{"formula": "MoW₃S₇Te", "sg": "P3m1, #156", "case": "Se_Te, 1-in-4 replacement", "xc": "CAM-B3LYP", "remark": "doubtful: the step to a band edge, which was taken from another method's bands, may not hold here", "calculated largest gap near EF [eV]": 3.748, "calculated highest occupied to lowest unoccupied eigenvalue gap [eV]": 3.748}
{"formula": "RhMgF₆", "sg": "R3̄, #148", "case": "Bi_Rh, 1-in-4 replacement", "xc": "PBEsol+DMFT", "largest screened d-shell local moment in the paramagnetic phase [Bohr magnetons]": 0.922, "largest instantaneous d-shell moment m_inst [Bohr magnetons]": 1.336}
{"formula": "Al₂Fe₂La₂C", "sg": "C2/m, #12", "case": "(010) facet, 10.5 Å thick", "xc": "BEEF-vdW", "remark": "doubtful: it includes the strain energy of another functional's geometry", "γ_surf [J m-2]": 1.60}
{"formula": "Bi₃In₂Ca₂", "sg": "C2/m, #12", "xc": "HSE", "average DOS within approximately ±0.2 eV of the Fermi level [states/eV per atom]": 0.196}
{"formula": "PtMo₁₂Si₃", "sg": "Pmmm, #47", "case": "neutral v_Mo (site 3 of 5), supercell size: 32 atoms", "xc": "r²SCAN", "average DOS within approximately ±0.4 eV of the Fermi level [states/eV per atom]": 0.624}
{"formula": "VAlO₄", "sg": "Cmcm, #63", "xc": "r2SCAN-L", "remark": "doubtful", "me* [m0]": 2.51}
{"formula": "Al₃Co₂Nb", "sg": "P4/mmm, #123", "case": "(110) facet, 8.0 Å thick", "xc": "LDA", "remark": "doubtful: it includes the strain energy of another functional's geometry", "γ_surf [J m-2]": 2.39}
{"formula": "RbKN4", "sg": "C2/m", "case": "(010) surface, 8.9 Å film", "xc": "SOGGA", "electron work function [eV]": 1.27}